Simulation summary

## SrCa2Te3 (010) surface (space group Immm, No. 71), film 12.8 angstroms in thickness
PBEsol results
electron affinity: 2.99 eV

## lithium hexachlorohafnate (space group R-3, No. 148), 2D sheet, 3-layer-thick film
rVV10 results
electron affinity: 4.08 eV

## InGaAlP3 (110) surface (space group Cmc2_1, No. 36), film 3.9 angstroms in thickness
r2SCAN results
electron affinity: 3.34 eV

## NaCaClBr2 (100) surface (space group Cmcm, No. 63), film 4.1 angstroms in thickness
PBEsol results
electron affinity: 2.76 eV

## MgHg2SSe2 (space group Cmc21), (010) surface, 10.9 Å film
optB86b-vdW results
electron affinity: 4.78 eV

## Ag2HfCl6 (space group P-31m, No. 162), 2D sheet, thickness 1 layer
rVV10 results
electron affinity: 4.47 eV

## silicon ditelluride, 2D sheet
PBEsol results
electron affinity: 3.88 eV

## CsMgTlCl6 (11-20) surface (space group P312, No. 149), film 6.6 angstroms in thickness
r2SCAN results
electron affinity: 5.18 eV

## Sc3GaN4 (010) surface (space group C2/m, No. 12), film 6.2 angstroms in thickness
PBEsol results
electron affinity: 2.57 eV

## Mg2CoBr6 (space group P-31m, No. 162), 2D sheet, 2-layer-thick film
vdW-DF2 results
electron affinity: 5.76 eV

## Sn3SeTe2 (11-20) surface (space group P-3m1, No. 164), film 8.7 angstroms in thickness
MGGAC results
electron affinity: 3.98 eV

## Mg2STe (space group I-42d), (110) surface, 10.7 Å film
MS1 results
electron affinity: 2.77 eV

## SrZrSe3 (space group Pnma), (010) surface, 7.9 Å film
r2SCAN+D3(BJ) results
electron affinity: 3.90 eV

## Cd2ZnSSe2 (11-20) surface (space group P3m1, No. 156), film 4.1 angstroms in thickness
r2SCAN results
electron affinity: 3.59 eV

## gadolinium oxytelluride (101) surface (space group I4/mmm, No. 139), film 3.7 angstroms in thickness
EV93 results
electron affinity: 1.65 eV

## ZrSnSe4, 2D sheet
HSE12s results
electron affinity: 5.55 eV

## silver sesquioxide (110) surface (space group Fdd2, No. 43), film 16.2 angstroms in thickness
PBEsol results
electron affinity: 6.15 eV

## ZnPbF6 (10-10) surface (space group R-3, No. 148), film 7.6 angstroms in thickness
r2SCAN+rVV10 results
electron affinity: 7.60 eV

## Mg2MnI6, 2D sheet
PBEsol results
electron affinity: 4.02 eV

## Ca2Ge3O8 (110) surface (space group C2/m, No. 12), film 5.1 angstroms in thickness
HSE06 results
electron affinity: 3.17 eV

## Li2ReBr6 (space group P-31m, No. 162), 2D sheet, thickness 1 layer
HISS results
remark: not the ground state
electron affinity: 4.43 eV

## KAg2VO4 (100) surface (space group I-42m, No. 121), film 14.5 angstroms in thickness
r2SCAN results
electron affinity: 4.02 eV

## RbKCdO2 (110) surface (space group I4mm, No. 107), film 5.6 angstroms in thickness
HSE06 results
electron affinity: 1.61 eV

## B5PAs3Sb (11-20) surface (space group R3m, No. 160), film 6.8 angstroms in thickness
PBEsol results
electron affinity: 4.85 eV

## YTaIr2Sb2 (space group Pmn21), (110) surface, 12.0 Å film
r2SCAN results
electron affinity: 3.68 eV

## KNa2VO4, film with its surfaces parallel to the (100) planes, ~14 Å thick, indexed on the ordered crystal's axes, outermost O replaced by Se
PBEsol results
electron affinity: 4.45 eV

## V2MnBr6 (space group C2/m, No. 12), 2D sheet, 2-layer-thick film
HSE12 results
remark: not the ground state
electron affinity: 2.58 eV

## Pb5CdS6 (010) surface (space group C2/m, No. 12), film 12.3 angstroms in thickness
HISS results
electron affinity: 3.07 eV

## Y4SnTe4 (010) surface (space group C2/m, No. 12), film 4.3 angstroms in thickness
HSE06 results
electron affinity: 3.86 eV

## ZnVO3 (space group P-1), (001) surface, 10.0 Å film
HSE06 results
electron affinity: 3.73 eV

## Ca2MgWN4 (010) surface (space group Pmn2_1, No. 31), film 12.8 angstroms in thickness
PBEsol results
electron affinity: 1.31 eV

## In2PbF4 (space group I4/mmm, No. 139), 2D sheet, thickness 1 layer
vdW-DF3-opt1 results
electron affinity: 2.56 eV